Crystal	Symmetry	Case	Method	Result
cadmium copper oxide Cd2CuO3	Immm, orthorhombic	(100) plane strained biaxially by +1%, remaining dimensions unchanged	PBEsol	average nearest-neighbour interatomic distance 2.052 Å; shortest Cu nearest-neighbour distance 1.899 Å; largest Cu–ligand distance in the first coordination shell 1.949 Å
lanthanum silicide La3Si2	P4/mbm, tetragonal	(110) plane strained biaxially by -1.5%, remaining dimensions unchanged	PBE	average nearest-neighbour interatomic distance 2.883 Å; shortest Si nearest-neighbour distance 2.420 Å; largest Si–ligand distance in the first coordination shell 2.455 Å